First-principles data

Q: What does optB88-vdW//r2SCAN+rVV10 give for bis(ethylcyclopentadienyl)ruthenium adsorbed on non-crystalline HfO$_{2}$ with an areal fluorine density of 6.7 atoms nm⁻² (slab cell with a surface area of 1.19 nm²) (remark: not checked against measurements; crowded by its periodic images; one patch of a glass that a learned potential made; the slab has a lower form)?
A: The molecular adsorption energy (negative if bound) is -1.48 eV.

Q: What does rev-vdW-DF2//r2SCAN+rVV10 give for RuO4 adsorbed on a full inhibitor layer of octylphosphonic acid (bound by OctPO3H2 → PC8H18O3* + ½ H2; 5.0 per nm²), less one molecule per cell, on pristine (100) surface of TiN (slab cell with a surface area of 1.78 nm²) (remark: not checked against measurements; its electronic state is in doubt)?
A: The molecular adsorption energy (negative if bound) is -4.02 eV.

Task: estimate the r2SCAN+rVV10 result for triethylaluminium adsorbed on a full inhibitor layer of butanethiol (bound by BuSH → C4H9S* + ½ H2; 6.1 per nm²) on bare Cu(111) surface (slab cell with a surface area of 1.48 nm²) (remark: not checked against measurements).
Answer: molecular adsorption energy (negative if bound) -0.49 eV

Q: What does rev-vdW-DF2//r2SCAN+rVV10 give for tricarbonyl(trimethylenemethane)ruthenium adsorbed on a full inhibitor layer of butylsilane (bound by SiH3(nBu) → SiC4H10* + H2; 6.3 per nm²), less one molecule per cell, on bare Ru(0001) (1.57 nm² cell) (remark: not checked against measurements; the reference layer relaxed to a lower form)?
A: The molecular adsorption energy (negative if bound) is -0.37 eV.

Task: estimate the optB88-vdW//r2SCAN+rVV10 result for trihydrido(trimethylamine)aluminium adsorbed on a full inhibitor layer of (dimethylamino)trimethylsilane (bound by SiMe3(NMe2) + H* → SiC3H9* + C2H7N; 2.8 per nm²), less one molecule per cell, on OH-terminated amorphous SiO$_{2}$ (4.1 OH nm⁻²) (slab cell with a surface area of 1.45 nm²) (remark: not checked against measurements; one patch of a glass that a learned potential made; the slab has a lower form).
Answer: molecular adsorption energy (negative if bound) -0.83 eV

Q: What does optB88-vdW//r2SCAN+rVV10 give for MoCl5 adsorbed on a full inhibitor layer of (dimethylamino)dimethyl(3,3,3-trifluoropropyl)silane (bound by SiMe2(C2H4CF3)(NMe2) → SiC7H15NF3* + ½ H2; 2.0 per nm²), less one molecule per cell, on bare Mo(110) surface (slab cell with a surface area of 1.54 nm²) (remark: not checked against measurements; its electronic state is in doubt)?
A: The molecular adsorption energy (negative if bound) is -6.33 eV.

Task: estimate the rev-vdW-DF2//r2SCAN+rVV10 result for MoCl5 adsorbed on a full inhibitor layer of benzoic acid (bound by PhCOOH + OH* → C7H5O2* + H2O; 4.5 per nm²) on OH-terminated amorphous Al$_{2}$O$_{3}$ (7.2 OH nm⁻²) (slab cell with a surface area of 1.11 nm²) (remark: not checked against measurements; one patch of a glass that a learned potential made; the slab has a lower form).
Answer: molecular adsorption energy (negative if bound) -0.49 eV

Q: What does r2SCAN+rVV10 give for H2 adsorbed on a full inhibitor layer of 3-hexyne (bound by hexyne → C6H9* + H*; 2.6 per nm²) on bare TiSi$_{2}$ (C54) (001) (slab cell with a surface area of 1.57 nm²) (remark: this method missed its lab check on layers' densities and losses; the slab has a lower form)?
A: The molecular adsorption energy (negative if bound) is -0.12 eV.